We ran rev-vdW-DF2 on the surface reaction HCOOH_ads → CHOH_ads + O_ads on Mo(110) with 2.7 × 10¹⁴ cm⁻² of preadsorbed N(CH3)2 (surface cell area 1.12 nm²) (remark: this method missed its lab check on clean surfaces' barriers; the barrier may be too high, as the path starts above the reactants' lowest state; any barrier to entering the layer is left out) and found that its energy of the transition state relative to the gas-phase reactant is -1.23 eV.